At the rVV10 level, PbTaNbO6 (space group Cm) shows an effective mass of electrons of 1.16 m_0.
At the GGA-PBEsol level, BaGa2Se4 (space group I4/m) shows an effective mass of electrons of 0.64 m_0.
At the GGA-PBEsol level, NaBeAs (space group P4/nmm) (remark: doubtful) shows an effective mass of electrons of 0.34 m_0.
At the GGA-PBEsol level, K3RbAg2Bi2 (space group Pm) shows an effective mass of electrons of 0.17 m_0.
At the LDA level, MgCdSeTe (space group R3m) shows an effective mass of electrons of 0.10 m_0.
At the GGA-PBEsol level, Pb2CdSe2Te (space group P-3m1) (remark: doubtful) shows an effective mass of electrons of 0.21 m_0.
At the rMGGAC level, Na2AgBr3 (space group Immm) shows an effective mass of electrons of 0.36 m_0.
At the r²SCAN level, Cd2SnSe3S (space group Cm) shows an effective mass of electrons of 0.19 m_0.